Calculated properties

gallium(II) sulfide (GaS), nanosheet, two monolayers in the same orientation, sulfur above gallium by rev-vdW-DF2 → interlayer binding energy of the bilayer 0.255 J/m²
bismuth triselenide (Bi2Se3), nanosheet, two monolayers in the same orientation, selenium above selenium by PBE+D3 → interlayer binding energy of the bilayer 0.198 J/m²